r²SCAN gives the La-Mg-In compound LaMgIn₂ (Cmcm, no. 63) a Vzz at the La nucleus of 6.78 ×10²¹ V/m², an asymmetry parameter of the electric field gradient at La of 0.77, a magnitude of e²qQ/h at the La site of 33.8 MHz, a max. NQR freq. (La) of 6.79 MHz, a Vzz at the Mg nucleus of -0.24 ×10²¹ V/m² and an asymmetry parameter of the electric field gradient at Mg of 0.86.

r²SCAN+rVV10 predicts that Ba₂GeS₅ (Cm, no. 8) has a Vzz at the Ba nucleus of 2.55 ×10²¹ V/m², an asymmetry parameter of the electric field gradient at Ba of 0.58, a magnitude of e²qQ/h at the Ba site of 14.5 MHz, a max. NQR freq. (Ba) of 7.67 MHz, a Vzz at the Ge nucleus of 7.47 ×10²¹ V/m² and an asymmetry parameter of the electric field gradient at Ge of 0.39.

r²SCAN predicts that Ba3Mn2S7 (I4/mmm) has a Vzz at the Mn nucleus of -0.32 ×10²¹ V/m², an asymmetry parameter of the electric field gradient at Mn of 0.00, a magnitude of e²qQ/h at the Mn site of 2.54 MHz and a max. NQR freq. (Mn) of 0.763 MHz.

r²SCAN predicts that the Yb-Zn-In compound YbZnIn (P6₃/mmc, no. 194) has a Vzz at the Zn nucleus of 6.00 ×10²¹ V/m², an asymmetry parameter of the electric field gradient at Zn of 0.00, a magnitude of e²qQ/h at the Zn site of 17.7 MHz, a max. NQR freq. (Zn) of 5.31 MHz, a Vzz at the In nucleus of 15.7 ×10²¹ V/m² and an asymmetry parameter of the electric field gradient at In of 0.00.

r²SCAN+rVV10 gives LiTlZnTe2 (C2/m) a Vzz at the Li nucleus of -0.033 ×10²¹ V/m², an asymmetry parameter of the electric field gradient at Li of 0.66, a magnitude of e²qQ/h at the Li site of 0.032 MHz, a max. NQR freq. (Li) of 0.017 MHz, a Vzz at the Tl nucleus of -3.67 ×10²¹ V/m² and an asymmetry parameter of the electric field gradient at Tl of 0.03.

r²SCAN gives the Mg-Fe-Rh compound Mg₄FeRh₅ (P4/mmm, no. 123) a Vzz at the Fe nucleus of -0.41 ×10²¹ V/m² and an asymmetry parameter of the electric field gradient at Fe of 0.00.

r²SCAN predicts that titanium niobium sulfide (Ti₄NbS₈) (R-3m, no. 166) has a Vzz at the Nb nucleus of 4.25 ×10²¹ V/m², an asymmetry parameter of the electric field gradient at Nb of 0.00, a magnitude of e²qQ/h at the Nb site of 32.9 MHz and a max. NQR freq. (Nb) of 5.48 MHz.

r²SCAN gives Sc₄Te₃Se (Cmmm, no. 65) a Vzz at the Se nucleus of 2.06 ×10²¹ V/m² and an asymmetry parameter of the electric field gradient at Se of 0.03.

r²SCAN predicts that ScMnGe (P-62m) has a Vzz at the Sc nucleus of -0.66 ×10²¹ V/m², an asymmetry parameter of the electric field gradient at Sc of 0.96, a magnitude of e²qQ/h at the Sc site of 3.51 MHz, a max. NQR freq. (Sc) of 0.678 MHz, a Vzz at the Mn nucleus of 2.42 ×10²¹ V/m² and an asymmetry parameter of the electric field gradient at Mn of 0.36.

r²SCAN+rVV10 predicts that Cs2BaIn2Br6 (C2/m) has a Vzz at the Cs nucleus of -2.88 ×10²¹ V/m², an asymmetry parameter of the electric field gradient at Cs of 0.65, a magnitude of e²qQ/h at the Cs site of 0.238 MHz, a max. NQR freq. (Cs) of 0.049 MHz, a Vzz at the Ba nucleus of -5.58 ×10²¹ V/m² and an asymmetry parameter of the electric field gradient at Ba of 0.04.

r²SCAN predicts that TlBa₂CuO₅ (Tl-1201) has a Vzz at the Tl nucleus of -57.7 ×10²¹ V/m², an asymmetry parameter of the electric field gradient at Tl of 0.00, a Vzz at the Ba nucleus of -8.46 ×10²¹ V/m², an asymmetry parameter of the electric field gradient at Ba of 0.00, a magnitude of e²qQ/h at the Ba site of 48.3 MHz and a max. NQR freq. (Ba) of 24.1 MHz.

r²SCAN predicts that neodymium magnesium nickel hydride (NdMgNi₄H₇) (F-43m, no. 216) has a Vzz at the Mg nucleus of 0.03 ×10²¹ V/m², a Vzz at the Ni nucleus of -1.93 ×10²¹ V/m², an asymmetry parameter of the electric field gradient at Ni of 0.00, a magnitude of e²qQ/h at the Ni site of 7.57 MHz and a max. NQR freq. (Ni) of 3.78 MHz.

r²SCAN predicts that the La-Mg-Co-Al compound La₂Mg₃Co₂Al (Cm, no. 8) has a Vzz at the Al nucleus of 1.07 ×10²¹ V/m², an asymmetry parameter of the electric field gradient at Al of 0.79, a magnitude of e²qQ/h at the Al site of 3.80 MHz and a max. NQR freq. (Al) of 1.04 MHz.

r²SCAN+U gives magnesium manganese tungsten oxide (MgMn₂WO₆) (P2₁/c, no. 14) a Vzz at the Mg nucleus of -0.72 ×10²¹ V/m², an asymmetry parameter of the electric field gradient at Mg of 1, a magnitude of e²qQ/h at the Mg site of 3.47 MHz, a max. NQR freq. (Mg) of 0.919 MHz, a Vzz at the Mn nucleus of -3.74 ×10²¹ V/m² and an asymmetry parameter of the electric field gradient at Mn of 0.29.

r²SCAN gives (NH4)2Ge7O15 (C2/c) a Vzz at the N nucleus of -0.80 ×10²¹ V/m², an asymmetry parameter of the electric field gradient at N of 0.28, a magnitude of e²qQ/h at the N site of 0.398 MHz and a max. NQR freq. (N) of 0.326 MHz.

r²SCAN gives the Pt-Pd-Sn compound Pt₂PdSn (P4/mmm, no. 123) a Vzz at the Pd nucleus of -8.21 ×10²¹ V/m², an asymmetry parameter of the electric field gradient at Pd of 0.00, a magnitude of e²qQ/h at the Pd site of 131 MHz, a max. NQR freq. (Pd) of 39.3 MHz, a Vzz at the Sn nucleus of -0.30 ×10²¹ V/m² and an asymmetry parameter of the electric field gradient at Sn of 0.00.

r²SCAN+rVV10 predicts that francium thallium niobium sulfide (FrTl₂NbS₄) (I-42m, no. 121) has a Vzz at the Fr nucleus of -21.6 ×10²¹ V/m², an asymmetry parameter of the electric field gradient at Fr of 0.00, a Vzz at the Tl nucleus of -15.8 ×10²¹ V/m², an asymmetry parameter of the electric field gradient at Tl of 0.06, a Vzz at the Nb nucleus of 3.59 ×10²¹ V/m² and an asymmetry parameter of the electric field gradient at Nb of 0.00.

r²SCAN gives Sr2Ag3Ga (Fmmm) a Vzz at the Ga nucleus of 6.68 ×10²¹ V/m², an asymmetry parameter of the electric field gradient at Ga of 0.02, a magnitude of e²qQ/h at the Ga site of 27.6 MHz and a max. NQR freq. (Ga) of 13.8 MHz.

r²SCAN+rVV10 predicts that PbIF (P4/nmm) has a Vzz at the Pb nucleus of 10.5 ×10²¹ V/m², an asymmetry parameter of the electric field gradient at Pb of 0.00, a Vzz at the I nucleus of -8.99 ×10²¹ V/m², an asymmetry parameter of the electric field gradient at I of 0.00, a magnitude of e²qQ/h at the I site of 150 MHz and a max. NQR freq. (I) of 44.9 MHz.

r²SCAN predicts that RaSeO3 (P21/m) has a Vzz at the Ra nucleus of -13.4 ×10²¹ V/m², an asymmetry parameter of the electric field gradient at Ra of 0.21, a Vzz at the Se nucleus of -34.3 ×10²¹ V/m² and an asymmetry parameter of the electric field gradient at Se of 0.03.

r²SCAN gives the Ta-W compound Ta₅W (P4/mmm, no. 123) a Vzz at the W nucleus of -2.17 ×10²¹ V/m² and an asymmetry parameter of the electric field gradient at W of 0.00.

r²SCAN gives the Ca-Rh-In-Sn compound Ca₃RhIn₃Sn₂ (P-62m, no. 189) a Vzz at the Ca nucleus of 0.65 ×10²¹ V/m², an asymmetry parameter of the electric field gradient at Ca of 0.73, a magnitude of e²qQ/h at the Ca site of 0.641 MHz, a max. NQR freq. (Ca) of 0.129 MHz, a Vzz at the Rh nucleus of 2.64 ×10²¹ V/m² and an asymmetry parameter of the electric field gradient at Rh of 0.00.

r²SCAN+rVV10 gives Ba6RhN2Cl3 (C2/m) a Vzz at the Rh nucleus of -1.96 ×10²¹ V/m², an asymmetry parameter of the electric field gradient at Rh of 0.03, a Vzz at the N nucleus of 0.93 ×10²¹ V/m², an asymmetry parameter of the electric field gradient at N of 0.00, a magnitude of e²qQ/h at the N site of 0.459 MHz and a max. NQR freq. (N) of 0.345 MHz.

r²SCAN gives rubidium tin hydride (Rb₂SnH₄) (P2₁/m, no. 11) a Vzz at the Sn nucleus of -23.5 ×10²¹ V/m² and an asymmetry parameter of the electric field gradient at Sn of 0.10.